Calculated properties

Crystal, Space group, System, Theory, Remark, Result
amorphous phase of In-Ga-Zn-O with 2:3:1 cation stoichiometry, -, "O atom (bonded to 1 In and 2 Ga; 3.37 Å from the defect) at an O vacancy (charge +2; the missing O was bonded to 2 Ga and 1 Zn; nearest metals Zn at 1.6 Å, Ga at 2.4 Å, Ga at 2.7 Å, Zn at 3.5 Å and Ga at 3.5 Å)", r2SCAN, "not checked against measurements; a learned potential made the glass; without the cell's charged background, about 0.2 eV higher per unit of positive charge; with the core hole its sign may differ", "initial-state O 1s core-level binding energy shift relative to the O average in the defect-free film -0.72 eV; ΔEB(O 1s, initial state) with respect to the same site in the defect-free cell 0.00 eV"
gas-phase dissociative ionization e⁻ + W(OMe)3 → W(OMe)2⁺ + OCH3 + 2 e⁻, -, -, r2SCAN-D4//ωB97X-D3(BJ), not checked against measurements, reaction threshold energy from thermochemistry at 0 K 9.94 eV
decomposition of adsorbed CH3N(CH)CHCHNCH3 to adsorbed CH3NCHCH and adsorbed CH3NCH on Co/Si-terminated CoSi(100), -, -, harmonic transition-state theory on r2SCAN+rVV10//rev-vdW-DF2, the same calculation in rev-vdW-DF2 missed its lab check on barriers; the slab's lower magnetic state isn't used, "log10 of the forward rate constant in s⁻¹ at 200 °C 1.4; log10 of the forward rate constant in s⁻¹ at 300 °C 3.4; log10 of the forward rate constant in s⁻¹ at 400 °C 4.8; log₁₀(k_−1/s⁻¹), reverse step, per site with θ = 1 for each reacting adsorbate, T = 300 °C -0.2"
interstitial N at the (211) twin boundary in θ-CuAl2, -, 1.36 solute atoms/nm², LAK + Landauer transport, the same calculation in r2SCAN missed its lab check on pure metals' clean boundaries; may include another fault beside the boundary; may not be converged, "impurity-induced excess boundary resistance (resistance × area) 0.052 fΩ m²; resistance-area product 1.00 fΩ m²; ⟨R⟩, average electron reflection probability 48.3 %; Landauer conductance per unit cross-sectional area 0.4827 ×10¹⁵ S/m²"
an O vacancy near the interface of amorphous HfO2 on amorphous InGa3Zn2O8, -, "2.6 Å into the amorphous InGa3Zn2O8 from interface 2, at a site bonded to 1 Ga + 1 In + 1 Zn", TASK, one site in one model; shallow levels aren't counted; a lower structure may be missing, energetically favored charge state with the Fermi level at the top of the valence band of amorphous InGa3Zn2O8 2 e; equilibrium charge state at EF = EC in a-InGa3Zn2O8 0.00 e
S-decorated (10-12)[1-210] symmetric tilt grain boundary in hcp Ru, -, "sitting substitutionally on Ru positions, solute excess counted as 1.46 solute atoms per nm²", LAK + Landauer transport, the same calculation in r2SCAN missed its lab check on pure metals' clean boundaries; may not be converged, "impurity-induced excess boundary resistance (resistance × area) 0.041 fΩ m²; resistance-area product 0.591 fΩ m²; ⟨R⟩, average electron reflection probability 50.8 %; Landauer conductance per unit cross-sectional area 0.8599 ×10¹⁵ S/m²"
the gas-phase reaction MoI4 → MoI3 + I, -, -, rev-vdW-DF2//PBE0-D3(BJ), not checked against measurements, molar enthalpy of reaction at 298 K 251.4 kJ/mol
*SiN(C(CH3)(NCH3))(CH3) dissociation to *Me-amd + *Si on Ni(111), -, "Me-amd: N,N'-dimethylacetamidinate", rev-vdW-DF2, not checked against measurements, reaction energy at infinite separation of the adsorbed species 0.11 eV
amorphous Si3N4 with 4.3 NH2 and 4.3 NH per nm², -, "reaction RuO4 → RuO4* (in which the surface's Si-N bond parts) at a full inhibitor layer of HCOOH (bound by HCOOH + NH2* → CHO2* + NH3; 4.3 per nm²), 1.16 nm² cell, gas at 10 Pa", transition-state theory on rev-vdW-DF2//r2SCAN+rVV10, "not checked against measurements; from a constrained structure, not a true saddle; its edge-sharing tetrahedra may be unusually reactive; one patch of a glass that a learned potential made; other bonds change too; the final products' energy is unknown; the slab has a lower form; with estimated vibrations", "log10 of the net turnover frequency in s⁻¹ at 150 °C, neglecting competing reactions -39.7; log10 of the net turnover frequency in s⁻¹ at 250 °C, neglecting competing reactions -31.9; log10 of the net turnover frequency in s⁻¹ at 350 °C, neglecting competing reactions -26.6"
"pyridine adsorbed on AlN(0001), with NH2 on three in four of the top Al atoms and NH3 on the rest", -, "molecular adsorbate, areal density 1.00 nm⁻²", r2SCAN+rVV10, the slab has an unscreened polarization field, adsorbate net charge from Bader analysis 0.00 e; E_vac(after adsorption) − E_vac(before adsorption) 0.13 eV
rock-salt niobium monocarbide, -, -, r2SCAN+SOC + Boltzmann transport, the same calculation in r2SCAN missed its lab check; the mean free path is too short for Boltzmann transport to be reliable, phonon-limited electrical resistivity at 295 K 24.7 micro-ohm cm; phonon-limited electrical resistivity at 373 K 32.2 micro-ohm cm; phonon-limited electrical resistivity at 673 K 59.2 micro-ohm cm
the reaction CHNH* → CH* + NH* on Ni-terminated δ-Ni2Si(100) (axes b < a < c), -, -, harmonic transition-state theory on RPBE//rev-vdW-DF2, -, "log10 of the forward rate constant in s⁻¹ at 200 °C -3.2; log10 of the forward rate constant in s⁻¹ at 300 °C -0.4; log10 of the forward rate constant in s⁻¹ at 400 °C 1.7; log₁₀(k_−1/s⁻¹), reverse step, per site with θ = 1 for each reacting adsorbate, T = 300 °C 5.2"
amorphous phase of In-Ga-Zn-O with 2:1:2 cation stoichiometry, -, "O atom (bonded to 3 In; 3.23 Å from the defect) at an O vacancy holding one H (charge -1; as H on metal; the missing O was bonded to 2 In, 1 Ga and 1 Zn; nearest metals Zn at 1.9 Å, In at 2.0 Å, In at 2.5 Å, Ga at 2.6 Å and Zn at 3.2 Å)", r2SCAN, "not checked against measurements; a learned potential made the glass; metals trap two of the electrons, and in HSE06 such forms are almost never as stable as charge +1; without the cell's charged background, about 0.2 eV higher per unit of positive charge; with the core hole its sign may differ", "initial-state O 1s core-level binding energy shift relative to the O average in the defect-free film -0.19 eV; ΔEB(O 1s, initial state) with respect to the same site in the defect-free cell 0.19 eV"
amorphous InGaZnO4, -, "O atom (bonded to 1 In, 1 Ga and 2 Zn; 3.07 Å from the defect) at interstitial H (charge -1; as H on metal; nearest metals In at 1.9 Å, Ga at 2.0 Å, Zn at 2.6 Å, Ga at 3.1 Å and Zn at 3.4 Å)", HSE06 on r2SCAN geometries, such values missed their lab check; a learned potential made the glass; usually not the lowest form at this charge, C_Q(¹⁷O) 2.86 MHz
gas-phase dissociation GaHMeCl → GaMeCl + H, -, -, CCSD(T)//ωB97X-D3(BJ), not checked against measurements, bond dissociation energy D_0 3.36 eV
α-quartz silica, -, "Nb_Si defect, charge -1, spin 1, about C2 symmetry, nucleus: O with 2 Si at 1.61 to 1.63 Å, 3.4 Å from the atom with the most spin, mean of 2 alike", DD-PBE0 on HSE06 geometries, -, isotropic hyperfine interaction with the oxygen-17 nucleus -0.12 MHz; ¹⁷O axial hyperfine parameter b with A∥ = a + 2b -0.35 MHz; nuclear quadrupole coupling constant of ¹⁷O -5.55 MHz; local spin population from Voronoi analysis 0.007 electrons
the aqueous cleavage of the Si-N bond of SiF3-NHSiH3 (a cluster model of silicon nitride) by H2F3⁻, -, "3 further explicit waters, etchant at 1 mol/L, an alternative to the lowest path found, associative path", ωB97M-V/SMD//B3LYP-D4, this method missed its lab check; ωB97M-V's Si-N barriers are far below those from measured etch rates, ΔG‡ at 25 °C (maximum rise in G from the reactants or any prior minimum) 38.2 kJ/mol
decomposition of adsorbed Mo(NH2)F4 to adsorbed MoF4 and NH2 over the Mo/N-terminated (001) surface of β-Mo2N, -, -, RPBE//rev-vdW-DF2, the program warned about an electronic state, activation energy (Ea) relative to the adsorbed reactant state 1.06 eV
GaAs (gallium arsenide), F-43m, "Zn_Ga substitutional defect at a 90° Shockley partial with As core, Burgers vector 1/6⟨112⟩, line along ⟨110⟩, glide plane (111), core structure: glide set, with the double-period reconstruction, one defect per 16.0 Å of line", r2SCAN, "this method missed its lab check in Si; includes the potential of a charged line, which depends on the cell", "defect–dislocation binding energy at EF = EV + 0.2 eV, positive for attraction 0.54 eV; defect–dislocation binding energy at EF = EV + 0.82 eV, positive for attraction 0.54 eV"
vitreous Si2N2O, -, "reaction Si-N + HBr → Si-Br + H-N of one molecule with one Si-N bond, a single 1.76 Å bond taken as typical, Si under attack has 1 Si–O and 3 Si–N bonds, leaving N bridges 3 Si with angles of 134° and 139° to the attacked bond", rev-vdW-DF2 on r2SCAN+rVV10 geometries, the same calculation in r2SCAN+rVV10 missed its lab check on reaction energies; a learned potential made the glass; the molecule splits at another bond first, E(product) − E(empty glass) − E(free molecule) 2.00 eV
gaseous Mo(MeCp)⁺, -, "triplet, cation of: (methylcyclopentadienyl)molybdenum", r2SCAN-D4//ωB97X-D3(BJ), "the singlet is spin-contaminated, so the true gap is probably about twice this", singlet energy relative to the triplet (without ZPE) 0.34 eV
an extra Ru atom in amorphous sp²-bonded BN, -, "charge +1, mean over cells' lowest sites", r2SCAN, the glass is a bond-switching model, QTAIM charge of Ru 0.64 e; N↑ − N↓ 1 μB
amorphous In-Ga-Zn oxide (In:Ga:Zn = 4:2:3), -, "O atom (bonded to 2 In and 2 Zn at 2.05 to 2.10 Å), defect-free, quenched sample 3", LAK on r2SCAN geometries, such values missed their lab check; a learned potential made the glass, C_Q(¹⁷O) 2.83 MHz
(110)-cut slab of B1-MgO (Fm-3m) with 10 cationic layers and vacuum on both sides, -, "2×2 cell, with 2 × (O replaced by 2 F) on each face per 50 Å² cell", r2SCAN+rVV10, not checked against measurements, ⟨dM–F⟩ for surface μ_2-F 1.88 angstrom; mean Bader charge qB of μ_2-F at the surface -0.86 e; ⟨dM–F⟩ for surface μ_4-F 2.14 angstrom; mean Bader charge qB of μ_4-F at the surface -0.90 e; ⟨dM–O⟩ for surface μ_4-O 1.95 angstrom; mean Bader charge qB of μ_4-O at the surface -1.61 e